Computed values

ordered W$_{0.5}$Mo$_{0.5}$O$_{2}$ in C2/m; r2SCAN-L; DOS near E$_{F}$ (about ±0.4 eV) 0.220 states/eV per atom